Compound; Symmetry; Case; Functional; Remark; Result
Cu2NiZnTe4; I-42m; Bi incorporated on the Te sublattice, site fraction 1/16; MS0; -; density of states within about 0.4 eV of the Fermi level 0.655 states/eV per atom
Pd4AuIn3; P4/mmm; neutral In-on-Pd antisite (site 2 of 2), 32-atom simulation cell, with respect to the elemental phases; PET-MAD-S 1.6 (machine-learned potential); -; formation energy 1.26 eV
TiAuAl2; P4/mmm; neutral Ti-site vacancy, 32-atom simulation cell, with respect to the elemental phases; SevenNet-l3i5 (machine-learned potential); -; formation energy 1.37 eV
MgScS2; R-3m; (11-20) surface, 3.6 Å film; r2SCAN meta-GGA; -; work function 2.75 eV
BaAlSnH; -; (11-20) thin film, around 11 Å in thickness, indices relative to the ordered structure's axes, outermost H exchanged for I; HISS; -; theoretical band gap 0.86 eV
Sn2Si4CGe5; R3; Sb incorporated on the Sn sublattice (next to 4 Ge), dopant: Sb, 25%; DFT (PBEsol); -; density of states within about 0.4 eV of the Fermi level 0.260 states/eV per atom
La2CoRhO6; R-3; (11-20) surface, 11.2 Å film; r2SCAN+rVV10; -; ionization potential 5.13 eV
triclinic CuWO4; P-1; Ca incorporated on the W sublattice, site fraction 1/4; SOGGA; not the ground state; "net spin moment of the cell 0.000 μB; largest spin moment on one atom 0.001 μB"
AgHg2InS4 (010) surface; Cm; film 8.2 angstroms in thickness; DFT (PBEsol); -; surface energy 0.27 J/m2
Zn3Al2Si3N8; Pm; -; DFT (PBEsol); -; density of states within about 0.4 eV of the Fermi level 0.129 states/eV per atom
Ag2BiSbF8; I4/mmm; -; PET-MAD-S 1.6 (machine-learned potential); -; "shear modulus (Hill average) 31.20 GPa; Young's modulus (Hill average) 83.22 GPa; highest zone-centre vibration of the computed cell 417.6 cm⁻¹; Poisson's ratio (Hill average) 0.334; longitudinal speed of sound in a polycrystal 4.386 km/s; transverse speed of sound in a polycrystal 2.192 km/s"
CdHg3ZnTe5 (100) surface; Imm2; film 9.1 angstroms in thickness; r2SCAN meta-GGA; -; electron affinity 4.14 eV